Be segregated at the Σ5 (210)[001] symmetric tilt grain boundary in bcc Mo, 1 solute atom per 0.89 nm²
functional: r²SCAN
remark: not checked against measurements
E(solute at its most stable site on either fracture surface) − E(solute on a substitutional site in bulk Mo): -1.53 eV